PET-OMat-S (machine-learned potential) predicts that VB₄ [#71] (remark: without LO-TO splitting) has a highest-frequency Γ mode without LO–TO splitting of 871 cm^-1.
DFT (PBEsol) gives Cd4ZnS4Se [R3m] (remark: without LO-TO splitting) a highest-frequency Γ mode without LO–TO splitting of 318 cm^-1.
r2SCAN meta-GGA predicts that CsCl-type RhZr (remark: without LO-TO splitting) has a highest-frequency Γ mode without LO–TO splitting of 158 cm^-1.
HSE06 hybrid DFT gives KGe₂H₃O₅ [#1] (remark: without LO-TO splitting) a highest-frequency Γ mode without LO–TO splitting of 3788 cm^-1.
DFT (PBEsol) predicts that Li2HgSiS2Se2 [C2] (remark: without LO-TO splitting) has a highest-frequency Γ mode without LO–TO splitting of 513 cm^-1.
Experimentally, unstrained ZrS3 (ZrSe3 type, P21/m) has a highest zone-centre phonon of 530 cm⁻¹ (Ag mode, S-S pair stretch, Raman). GFN1-xTB (tight binding) predicts that ZrS₃ [#11] (+2% [100] uniaxial strain) (remark: doubtful: it relaxed to a cell whose proportions differ from the given one's by over 8%; without LO-TO splitting) has a highest-frequency Γ mode without LO–TO splitting of 495 cm^-1.
CHGNet 0.3.0 (machine-learned potential) predicts that NiPtO3 [R-3] (remark: without LO-TO splitting) has a highest-frequency Γ mode without LO–TO splitting of 475 cm^-1.
DFT (PBEsol) gives Au₂InScSe₃S [#1] (remark: without LO-TO splitting) a highest-frequency Γ mode without LO–TO splitting of 343 cm^-1.